Simulation summary

Within HSE06 with spin–orbit coupling, electrons in La2Ta2O7F2 (space group C2/m) is found to have a Seebeck coefficient at 900 K (doping 1e+18 per cm³) of -764 μV/K, a Seebeck coefficient at 900 K (doping 1e+19 per cm³) of -566 μV/K, a Seebeck coefficient at 900 K (doping 1e+20 per cm³) of -367 μV/K and a Seebeck coefficient at 900 K (doping 1e+21 per cm³) of -163 μV/K. Within r²SCAN with spin–orbit coupling, electrons in Ba2TiS4 (space group P21/m) is found to have a Seebeck coefficient at 900 K (doping 1e+18 per cm³) of -744 μV/K, a Seebeck coefficient at 900 K (doping 1e+19 per cm³) of -546 μV/K, a Seebeck coefficient at 900 K (doping 1e+20 per cm³) of -348 μV/K and a Seebeck coefficient at 900 K (doping 1e+21 per cm³) of -161 μV/K. Holes in β-silver vanadium trioxide (space group Cm, no. 8) was studied in HSE06 with spin–orbit coupling (remark: The holes are so heavy that they may hop rather than move in bands, which the calculation assumes), where its Seebeck coefficient at 900 K (doping 1e+18 per cm³) equals 819 μV/K, its Seebeck coefficient at 900 K (doping 1e+19 per cm³) equals 620 μV/K, its Seebeck coefficient at 900 K (doping 1e+20 per cm³) equals 422 μV/K and its Seebeck coefficient at 900 K (doping 1e+21 per cm³) equals 222 μV/K. Within r²SCAN with spin–orbit coupling, electrons in GaH2P3O10·2H2O (space group P2/c, no. 13) is found to have a Seebeck coefficient at 900 K (doping 1e+18 per cm³) of -550 μV/K, a Seebeck coefficient at 900 K (doping 1e+19 per cm³) of -354 μV/K and a Seebeck coefficient at 900 K (doping 1e+20 per cm³) of -169 μV/K. Within HSE06 with spin–orbit coupling, electrons in AgCu2TaSe4 (space group P-42m, no. 111) is found to have a Seebeck coefficient at 900 K (doping 1e+18 per cm³) of -717 μV/K, a Seebeck coefficient at 900 K (doping 1e+19 per cm³) of -519 μV/K, a Seebeck coefficient at 900 K (doping 1e+20 per cm³) of -324 μV/K and a Seebeck coefficient at 900 K (doping 1e+21 per cm³) of -145 μV/K. Within HSE06 with spin–orbit coupling, electrons in anatase titanium(IV) oxide (space group I4_1/amd, no. 141) is found to have a Seebeck coefficient at 900 K (doping 1e+18 per cm³) of -622 μV/K, a Seebeck coefficient at 900 K (doping 1e+19 per cm³) of -424 μV/K, a Seebeck coefficient at 900 K (doping 1e+20 per cm³) of -233 μV/K and a Seebeck coefficient at 900 K (doping 1e+21 per cm³) of -83 μV/K. Electrons in BaLaCuSeS2 (space group Cmcm, no. 63) was studied in r²SCAN with spin–orbit coupling, where its Seebeck coefficient at 900 K (doping 1e+18 per cm³) equals -600 μV/K, its Seebeck coefficient at 900 K (doping 1e+19 per cm³) equals -402 μV/K, its Seebeck coefficient at 900 K (doping 1e+20 per cm³) equals -211 μV/K and its Seebeck coefficient at 900 K (doping 1e+21 per cm³) equals -64 μV/K. Within HSE06 with spin–orbit coupling, electrons in LiSr2NH2 (space group Pnma, no. 62) is found to have a Seebeck coefficient at 900 K (doping 1e+18 per cm³) of -775 μV/K, a Seebeck coefficient at 900 K (doping 1e+19 per cm³) of -577 μV/K, a Seebeck coefficient at 900 K (doping 1e+20 per cm³) of -380 μV/K and a Seebeck coefficient at 900 K (doping 1e+21 per cm³) of -190 μV/K. Holes in YScN2 (space group P4/mmm, no. 123) was studied in HSE06 with spin–orbit coupling, where its Seebeck coefficient at 900 K (doping 1e+18 per cm³) equals 553 μV/K, its Seebeck coefficient at 900 K (doping 1e+19 per cm³) equals 463 μV/K, its Seebeck coefficient at 900 K (doping 1e+20 per cm³) equals 273 μV/K and its Seebeck coefficient at 900 K (doping 1e+21 per cm³) equals 120 μV/K. Holes in ordered In0.125Al0.875N (space group Cm, no. 8) was studied in HSE06 with spin–orbit coupling, where its Seebeck coefficient at 900 K (doping 1e+18 per cm³) equals 836 μV/K, its Seebeck coefficient at 900 K (doping 1e+19 per cm³) equals 638 μV/K, its Seebeck coefficient at 900 K (doping 1e+20 per cm³) equals 440 μV/K and its Seebeck coefficient at 900 K (doping 1e+21 per cm³) equals 246 μV/K. Holes in RbSnIO6 (space group P6_322, no. 182) was studied in HSE06 with spin–orbit coupling (remark: The holes are so heavy that they may hop rather than move in bands, which the calculation assumes), where its Seebeck coefficient at 900 K (doping 1e+18 per cm³) equals 848 μV/K, its Seebeck coefficient at 900 K (doping 1e+19 per cm³) equals 649 μV/K, its Seebeck coefficient at 900 K (doping 1e+20 per cm³) equals 451 μV/K and its Seebeck coefficient at 900 K (doping 1e+21 per cm³) equals 253 μV/K. Within r²SCAN with spin–orbit coupling, holes in Y3In3ZrSe8 (space group R-3m, no. 166) (remark: The undoped crystal's own electrons and holes change the coefficient by 10 μV/K or more up to 10¹⁸ per cm³ at 300 K, up to 10¹⁹ at 600 K and up to 10¹⁹ at 900 K, and the second set's often at heavier doping and lower temperature too. Those values hang on the gap, and on giving electrons and holes the same relaxation time. r2SCAN usually makes a gap too narrow. HSE06 gives these bands a gap of 0.48 eV) is found to have a Seebeck coefficient at 900 K (doping 1e+18 per cm³) of 104 μV/K, a Seebeck coefficient at 900 K (doping 1e+19 per cm³) of 137 μV/K and a Seebeck coefficient at 900 K (doping 1e+20 per cm³) of 111 μV/K. Holes in Ga2Te2S (space group Imm2) was studied in HSE06 with spin–orbit coupling, where its Seebeck coefficient at 900 K (doping 1e+18 per cm³) equals 681 μV/K, its Seebeck coefficient at 900 K (doping 1e+19 per cm³) equals 484 μV/K, its Seebeck coefficient at 900 K (doping 1e+20 per cm³) equals 295 μV/K and its Seebeck coefficient at 900 K (doping 1e+21 per cm³) equals 141 μV/K. Within HSE06 with spin–orbit coupling, electrons in 2H-gallium monophosphide is found to have a Seebeck coefficient at 900 K (doping 1e+18 per cm³) of -744 μV/K, a Seebeck coefficient at 900 K (doping 1e+19 per cm³) of -546 μV/K, a Seebeck coefficient at 900 K (doping 1e+20 per cm³) of -348 μV/K and a Seebeck coefficient at 900 K (doping 1e+21 per cm³) of -158 μV/K. Within HSE06 with spin–orbit coupling, holes in K4CdAs2 (space group R-3m, no. 166) is found to have a Seebeck coefficient at 900 K (doping 1e+18 per cm³) of 691 μV/K, a Seebeck coefficient at 900 K (doping 1e+19 per cm³) of 603 μV/K, a Seebeck coefficient at 900 K (doping 1e+20 per cm³) of 406 μV/K and a Seebeck coefficient at 900 K (doping 1e+21 per cm³) of 204 μV/K. Within r²SCAN with spin–orbit coupling, electrons in IrSbAs (space group P2_1/c, no. 14) (remark: The undoped crystal's own electrons and holes change the coefficient by 10 μV/K or more up to 10¹⁹ per cm³ at 900 K, and the second set's often at heavier doping and lower temperature too. Those values hang on the gap, and on giving electrons and holes the same relaxation time. r2SCAN usually makes a gap too narrow. HSE06 gives these bands a gap of 1.22 eV) is found to have a Seebeck coefficient at 900 K (doping 1e+18 per cm³) of -144 μV/K, a Seebeck coefficient at 900 K (doping 1e+19 per cm³) of -538 μV/K, a Seebeck coefficient at 900 K (doping 1e+20 per cm³) of -368 μV/K and a Seebeck coefficient at 900 K (doping 1e+21 per cm³) of -190 μV/K.